First-principles data

- hexagonal CaAuAs (P-6m2), +3% uniaxial strain along [1-100]: optB88-vdW volume 23.2 Å³ per atom